Compound  Symmetry  System  Functional  Remark  Result
ScRh6P4  No. 174  Ru_Rh (11-fold site), 1-in-18 replacement  optB88-vdW  doubtful: it includes the strain energy of another functional's geometry  substitution energy 0.21 eV
Y2IrGa3  No. 194  -  PBEsol  -  density of states within about 0.4 eV of the Fermi level 0.553 states/eV per atom
Rb2MgCl2I2  No. 139  (1 0 0) surface plane, 10.2 Å thick  HSE06  -  electron affinity 1.82 eV
PuIr2  No. 227  Zr_Pu, 1-in-8 replacement  PBEsol  -  substitution energy 0.15 eV
Ag4SiCO6  No. 6  -  r2SCAN+rVV10  -  calculated band gap 0.33 eV
EuPdP  No. 194  -  HSE06  -  density of states within about 0.2 eV of the Fermi level 0.617 states/eV per atom; spin polarisation near the Fermi level 66.64 %; largest spin moment on one atom 6.854 μB
RhCo3  No. 221  -  BLYP  -  net magnetic moment 1.34 μB per atom
Ba2PdCuN  No. 123  Cl_N, 1-in-6 replacement  PET-OMAD-S (machine-learned potential)  -  substitution energy -0.67 eV
AgIn2Te3I  No. 8  (0 1 0) surface plane, 11.1 Å thick  AM05  -  ionization potential 4.82 eV
ordered LaIr2Sb0.5As1.5  No. 115  -  MS0  -  density of states within about 0.4 eV of the Fermi level 0.502 states/eV per atom
InSbSe  -  Pb_Sb (site 2 of 2) in a sheet, 1-in-12 replacement  r2SCAN  -  calculated widest gap near the Fermi level 1.076 eV; calculated gap between filled and empty levels 0.353 eV
W3P  No. 5  As_P, 1-in-8 replacement  MACE-MPA-0 (machine-learned potential)  -  substitution energy 1.49 eV
Hf5N4  No. 87  (1 0 0) surface plane, 10.6 Å thick  BEEF-vdW  doubtful: it includes the strain energy of another functional's geometry  surface energy 2.20 J/m²
In2VO5  Cmcm  (001) surface, 5.1 Å film  r2SCAN+D3(BJ)-ATM  -  work function 3.25 eV
TlCdF2Cl  No. 99  -  LDA  -  shear modulus (Hill average) 10.20 GPa; Young's modulus (Hill average) 28.58 GPa; elastic constant C11 93.16 GPa; elastic constant C12 45.35 GPa
HgGe2S2  No. 166  P_S, 1-in-14 replacement  r2SCAN  -  substitution energy 0.47 eV